Computed values

formula, system, theory, remark, result
amorphous oxide of In and Zn in the atomic ratio 1:1, "Zn atom (bonded to 4 O; 3.55 Å from the defect) at interstitial H (charge -1; as a hydroxyl; nearest metals In at 2.5 Å, In at 2.7 Å, In at 2.8 Å, In at 2.8 Å and In at 3.1 Å)", LAK on r²SCAN geometries, "such values missed their lab check; a learned potential made the glass; it may ionize in a larger cell; metals trap two of the electrons, and in HSE06 such forms are almost never as stable as charge +1", ⁶⁷Zn quadrupole coupling constant (C_Q) -16.3 MHz
a-In–Ga–Zn–O with cation ratio In:Ga:Zn = 2:1:2, "Zn atom (with a share of the trapped electrons; neighbours O at 1.95 and 2.05 Å; H at 1.69 Å; nearest metal In at 2.54 Å; 1.69 Å from the defect) at an O vacancy with one H 2.2 Å away (charge -1; as H on metal; the missing O was bonded to 2 In and 1 Zn; the metals nearest to the vacant site are Zn at 1.7 Å, In at 2.0 Å, In at 2.4 Å, Zn at 2.9 Å and Ga at 3.5 Å)", HSE06 on r²SCAN geometries, "such values missed their lab check; a learned potential made the glass; metals trap two of the electrons, and in HSE06 such forms are almost never as stable as charge +1; the sign means little, as η is near 1", ⁶⁷Zn quadrupole coupling constant (C_Q) -14.1 MHz; η (EFG) 0.94
a-In–Ga–Zn–O with cation ratio In:Ga:Zn = 5:1:6, "Zn atom (bonded to 5 O; 3.65 Å from the defect) at an O vacancy with one H 2.0 Å away (charge -1; as H on metal; the missing O was bonded to 1 In, 1 Ga and 1 Zn; the metals nearest to the vacant site are Zn at 1.6 Å, Ga at 1.7 Å, In at 2.3 Å, Zn at 3.4 Å and In at 3.4 Å)", DFT (r2SCAN), "such values missed their lab check; a learned potential made the glass; it may ionize in a larger cell; metals trap two of the electrons, and in HSE06 such forms are almost never as stable as charge +1", ⁶⁷Zn quadrupole coupling constant (C_Q) -14.6 MHz; η (EFG) 0.80
amorphous oxide of Ga and Zn in the atomic ratio 1:1, "Zn atom (neighbours O at 1.92, 1.94 and 2.08 Å; H at 1.59 Å; nearest metal Zn at 2.83 Å; 1.59 Å from the defect) at interstitial H (charge -1; as H on metal; nearest metals Zn at 1.6 Å, Zn at 1.8 Å, Ga at 3.1 Å, Ga at 3.1 Å and Zn at 3.3 Å)", HSE06 on r²SCAN geometries, "such values missed their lab check; a learned potential made the glass; usually not the lowest form at this charge; the sign means little, as η is near 1", ⁶⁷Zn quadrupole coupling constant (C_Q) 19.7 MHz; η (EFG) 0.93
amorphous oxide of In and Zn in the atomic ratio 1:5, "Zn atom (bonded to 4 O; 3.18 Å from the defect) at interstitial H (charge -1; as H on metal; nearest metals Zn at 1.7 Å, In at 1.9 Å, Zn at 2.7 Å, Zn at 2.8 Å and Zn at 3.0 Å)", DFT (r2SCAN), such values missed their lab check; a learned potential made the glass; usually not the lowest form at this charge; includes a lasting rearrangement of the glass, ⁶⁷Zn quadrupole coupling constant (C_Q) 30.7 MHz; η (EFG) 0.57
amorphous In-Zn oxide (In:Zn = 1:3), "Zn atom (bonded to 4 O; 3.88 Å from the defect) at an O vacancy with one H 3.7 Å away (charge -1; as H on metal; the missing O was bonded to 4 Zn; the metals nearest to the vacant site are Zn at 1.3 Å, Zn at 1.7 Å, Zn at 1.7 Å, Zn at 2.8 Å and In at 3.3 Å)", HSE06 on r²SCAN geometries, "such values missed their lab check; a learned potential made the glass; it may ionize in a larger cell; metals trap two of the electrons, and in HSE06 such forms are almost never as stable as charge +1; includes a lasting rearrangement of the glass", ⁶⁷Zn quadrupole coupling constant (C_Q) 19.4 MHz
a-In–Ga–Zn–O with cation ratio In:Ga:Zn = 2:1:3, "Zn atom (bonded to 4 O; 2.51 Å from the defect) at an O vacancy holding two H (charge +2; as one H on metal and a hydroxyl; the missing O was bonded to 2 In and 2 Zn; nearest metals In at 2.1 Å, In at 2.2 Å, Zn at 2.6 Å, Zn at 3.1 Å and Zn at 3.2 Å)", HSE06 on r²SCAN geometries, such values missed their lab check; a learned potential made the glass, ⁶⁷Zn quadrupole coupling constant (C_Q) 23.8 MHz
amorphous In-Zn oxide (In:Zn = 1:2), "Zn atom (bonded to 4 O at 1.91 to 2.09 Å), defect-free, quenched sample 3", DFT (r2SCAN), such values missed their lab check; a learned potential made the glass, ⁶⁷Zn quadrupole coupling constant (C_Q) 26.4 MHz; η (EFG) 0.59
amorphous oxide of In and Zn in the atomic ratio 2:1, "Zn atom (bonded to 4 O; 3.10 Å from the defect) at interstitial H (charge -1; as H on metal; nearest metals In at 1.8 Å, In at 2.1 Å, In at 2.4 Å, Zn at 3.0 Å and Zn at 3.1 Å)", HSE06 on r²SCAN geometries, such values missed their lab check; a learned potential made the glass; usually not the lowest form at this charge, ⁶⁷Zn quadrupole coupling constant (C_Q) 16.8 MHz
a-In–Ga–Zn–O with cation ratio In:Ga:Zn = 3:1:2, "Zn atom (bonded to 4 O; 3.22 Å from the defect) at interstitial H (charge +1; as a hydroxyl; nearest metals In at 2.4 Å, In at 2.4 Å, Ga at 2.4 Å, Zn at 2.6 Å and Zn at 3.2 Å)", DFT (r2SCAN), such values missed their lab check; a learned potential made the glass, ⁶⁷Zn quadrupole coupling constant (C_Q) -22.0 MHz; η (EFG) 0.51
amorphous In-Ga-Zn oxide (In:Ga:Zn = 1:3:2), "Zn atom (bonded to 4 O; 2.27 Å from the defect) at interstitial H (charge +1; as a hydroxyl; nearest metals Zn at 2.3 Å, Ga at 2.3 Å, Zn at 2.8 Å, Ga at 2.9 Å and Ga at 3.0 Å)", HSE06 on r²SCAN geometries, such values missed their lab check; a learned potential made the glass; includes a lasting rearrangement of the glass, ⁶⁷Zn quadrupole coupling constant (C_Q) 13.1 MHz
a-In–Ga–Zn–O with cation ratio In:Ga:Zn = 5:1:3, "Zn atom (bonded to 5 O; 2.48 Å from the defect) at interstitial H (charge -1; as a hydroxyl; nearest metals In at 2.3 Å, Zn at 2.5 Å, In at 2.5 Å, In at 2.7 Å and Zn at 3.0 Å)", LAK on r²SCAN geometries, "such values missed their lab check; a learned potential made the glass; metals trap two of the electrons, and in HSE06 such forms are almost never as stable as charge +1; includes a lasting rearrangement of the glass", ⁶⁷Zn quadrupole coupling constant (C_Q) -24.1 MHz
a-In–Ga–Zn–O with cation ratio In:Ga:Zn = 10:1:1, "Zn atom (bonded to 4 O; 3.69 Å from the defect) at interstitial H (charge -1; as H on metal; nearest metals In at 1.9 Å, In at 2.2 Å, Ga at 2.9 Å, Zn at 2.9 Å and In at 3.1 Å)", LAK on r²SCAN geometries, such values missed their lab check; a learned potential made the glass; usually not the lowest form at this charge, ⁶⁷Zn quadrupole coupling constant (C_Q) 18.2 MHz
amorphous oxide of Ga and Zn in the atomic ratio 1:5, "Zn atom (bonded to 4 O; 2.14 Å from the defect) at an O vacancy (charge +2; the missing O was bonded to 1 Ga and 2 Zn; nearest metals Ga at 1.8 Å, Zn at 2.1 Å, Zn at 2.5 Å, Zn at 3.2 Å and Zn at 3.6 Å)", LAK on r²SCAN geometries, such values missed their lab check; a learned potential made the glass, ⁶⁷Zn quadrupole coupling constant (C_Q) 39.2 MHz
amorphous oxide of Ga and Zn in the atomic ratio 2:1, "Zn atom (bonded to 4 O; 3.66 Å from the defect) at an O vacancy holding one H (charge +1; as H on metal; the missing O was bonded to 2 Ga and 1 Zn; nearest metals Ga at 1.6 Å, Zn at 1.9 Å, Ga at 2.1 Å, Zn at 3.4 Å and Zn at 3.7 Å)", LAK on r²SCAN geometries, such values missed their lab check; a learned potential made the glass, ⁶⁷Zn quadrupole coupling constant (C_Q) 30.5 MHz
a-In–Ga–Zn–O with cation ratio In:Ga:Zn = 1:3:6, "Zn atom (bonded to 4 O; 2.77 Å from the defect) at interstitial H (charge +1; as a hydroxyl; nearest metals Zn at 2.3 Å, Zn at 2.4 Å, Zn at 2.8 Å, Zn at 2.9 Å and In at 2.9 Å)", LAK on r²SCAN geometries, such values missed their lab check; a learned potential made the glass, ⁶⁷Zn quadrupole coupling constant (C_Q) 20.2 MHz
amorphous oxide of Ga and Zn in the atomic ratio 1:2, "Zn atom (with a share of the trapped electrons; neighbours O at 1.99, 1.99 and 2.02 Å; nearest metal Zn at 2.43 Å; 1.76 Å from the defect) at an O vacancy holding one H (charge -1; as H on metal; the missing O was bonded to 4 Zn; nearest metals Zn at 1.8 Å, Zn at 1.8 Å, Zn at 2.0 Å, Zn at 2.2 Å and Ga at 3.1 Å)", DFT (r2SCAN), "such values missed their lab check; a learned potential made the glass; it may ionize in a larger cell; metals trap two of the electrons, and in HSE06 such forms are almost never as stable as charge +1", ⁶⁷Zn quadrupole coupling constant (C_Q) 12.8 MHz; η (EFG) 0.18
a-In–Ga–Zn–O with cation ratio In:Ga:Zn = 1:1:2, "Zn atom (bonded to 4 O; 3.20 Å from the defect) at interstitial H (charge -1; as H on metal; nearest metals Zn at 1.8 Å, Zn at 1.8 Å, Zn at 2.5 Å, Zn at 2.7 Å and In at 3.0 Å)", LAK on r²SCAN geometries, such values missed their lab check; a learned potential made the glass; usually not the lowest form at this charge, ⁶⁷Zn quadrupole coupling constant (C_Q) 43.2 MHz
glassy InGaZnO4, "Zn atom (bonded to 5 O; 2.41 Å from the defect) at an O vacancy with one H 2.4 Å away (charge -1; as H on metal; the missing O was bonded to 3 In and 1 Ga; the metals nearest to the vacant site are Ga at 1.4 Å, In at 1.9 Å, In at 2.1 Å, In at 2.5 Å and Ga at 3.4 Å)", DFT (r2SCAN), "such values missed their lab check; a learned potential made the glass; it may ionize in a larger cell; metals trap two of the electrons, and in HSE06 such forms are almost never as stable as charge +1; the sign means little, as η is near 1", ⁶⁷Zn quadrupole coupling constant (C_Q) 5.6 MHz; η (EFG) 0.95